Calculations on the (100) surface of Ir4Ru5 (I4/mmm, #139) (thickness t = 12.1 Å) with LDA (remark: doubtful: it includes the strain energy of another functional's geometry) yield a surface energy of 3.90 J/m2. With HSE12s, we obtain for the (001) surface of aluminum(III) oxide (P2_1/c, #14) (thickness t = 7.5 Å) an electron affinity of 3.58 eV. Experimentally, Al2O3 (phase not stated) has an electron affinity of 1.35 eV. With HISS, we obtain for the (100) surface of Ni8PtCo2 (C2/m, #12) (thickness t = 12.3 Å) (remark: doubtful: the run may have ended in a false, metastable or unconverged electronic or spin state) a work function of 3.89 eV. Calculations on a thin (001)-oriented layer of plumbous chloride (ca. 9 Å thick, outermost chlorine exchanged for bromine) with HSE06@PBE yield an ionization energy of 7.24 eV. Calculations on Sc2Cu2In (P4/mbm) with PBEsol yield an energy of formation of -0.40 eV/atom. With r2SCAN, we obtain for a Cr_Ti center in Ni4Ti3 (R-3, #148) (1 in every 12 substituted) a density of states within about 0.4 eV of the Fermi level of 0.759 states/eV per atom, a spin polarisation near the Fermi level of 0.72 %, a net spin moment of the cell of 3.216 μB and a largest spin moment on one atom of 3.056 μB. With r²SCAN+D3(BJ)-ATM+SOC, we obtain for the (11-20) surface of In3Sc2N5 (R3m, #160) (thickness t = 7.0 Å) (remark: doubtful: it includes the strain energy of another functional's geometry) a surface energy of 1.74 J/m2. With r2SCAN, we obtain for a Co_Ir center (4-fold site) in Ir5Hf3B2 (P4/mbm, #127) (1 in every 20 substituted) a lattice constant a of 9.214 Å, a lattice constant c of 3.361 Å, a mean distance from the doped site to its 4 nearest neighbours of 2.221 Å and a change in volume per atom of -0.878 %. Calculations on an Al_Ga^0 center (site 2 of 3) in AlGa2Sb3 (Pmm2, #25) (24-site supercell, all Δμ = 0 relative to the elemental phases) with PBEsol yield a defect formation energy of 0.01 eV. Calculations on an Ag_Pb center in α-plumbous oxide (P4/nmm, #129) (12.5% Ag-doped) with r²SCAN+D3(BJ) yield a net spin moment of the cell of 1 μB and a largest spin moment on one atom of 0.403 μB. Calculations on a Bi_S^0 center in a sheet of Bi2S2Se (35-atom simulation cell) with r2SCAN yield a height between the outermost atoms of 7.453 Å, a mean outward shift of the defect site's first shell of neighbours of -0.021 Å and a largest shift of a host atom of 0.080 Å. With HSE06, we obtain for Ni2ZrSi (P6_3/mmc, #194) a computed band gap of 0.00 eV. With HSE06, we obtain for a V_Cu^0 center in CuCaSb (P6_3/mmc, #194) (24-atom simulation cell) a density of states within about 0.4 eV of the Fermi level of 0.133 states/eV per atom. Calculations on RuPtNi2Al2 (P4mm) with LDA yield a density of states within about 0.4 eV of the Fermi level of 0.869 states/eV per atom. With LDA, we obtain for a Hf_Ta center (site 1 of 2) in MoWTa2C4 (P3m1, #156) (1 in every 8 substituted) (remark: doubtful: it includes the strain energy of another functional's geometry) a substitution energy of 0.48 eV. Calculations on the (001) surface of Al6Ga2Co (Immm, #71) (thickness t = 12.4 Å) with r2SCAN yield a density of states within about 0.2 eV of the Fermi level of 0.379 states/eV per atom. With r2SCAN, we obtain for a V_Ta^0 center (next to 4 As and 2 P) in Nb3Ta3AsP5 (P1, #1) (48-site supercell, all Δμ = 0 relative to the elemental phases) a defect formation energy of 3.62 eV. With BEEF-vdW, we obtain for the (11-20) surface of NaCuBrI (P3m1) (10.8 Å film) an electron affinity of 3.03 eV. Calculations on an Ir_Sn center in stannic sulfide (I4_1/amd, #141) (1 in every 8 substituted) with AM05 (remark: doubtful: it includes the strain energy of another functional's geometry) yield a substitution energy of 0.17 eV. Calculations on Hf3VIr12 (P4/mmm) with r2SCAN yield a lattice constant a of 3.907 Å and a lattice constant c of 15.66 Å. Calculations on a thin (001)-oriented layer of Au3Pd4 (approximately 10 Å thick, {110} in cubic notation) with OFR2 yield a work function of 4.70 eV. With HSE12, we obtain for a two-dimensional structure of Zr2Hf3SSe9 (Cm, #8) (layer count 2) an electron affinity of 4.86 eV. With MACE-MPA-0 (machine-learned potential), we obtain for a V_Y^0 center (site 5 of 5) in ZrY14La (P4/mmm, #123) (32-site supercell, all Δμ = 0 relative to the elemental phases) a defect formation energy of 1.69 eV. With WC, we obtain for the (010) surface of AgYSi (Pnma, #62) (thickness t = 8.3 Å) a density of states within about 0.2 eV of the Fermi level of 0.356 states/eV per atom.